Q: What does PBEsol+DMFT give for rhombohedral Ti3Mo3Au2 [R32, No. 155]?
A: The largest persistent d-electron local moment in the paramagnet is 0.184 μ_B, the largest equal-time local magnetic moment of any d shell is 1.802 μ_B and the quasiparticle mass enhancement 1/Z is 1.173.

Q: What does HISS give for InPb [Fddd]?
A: The near-Fermi-level density of states (DOS, window half-width ≈ 0.4 eV) is 0.425 states/eV per atom.

Q: What does rVV10 give for rhombohedral Ta2NiAl3 [R-3m, No. 166]?
A: The near-Fermi-level density of states (DOS, window half-width ≈ 0.2 eV) is 0.533 states/eV per atom.

Task: estimate the rVV10 result for hexagonal ScHBr2 [P63/mmc, No. 194].
Answer: calculated direct band gap 2.618 eV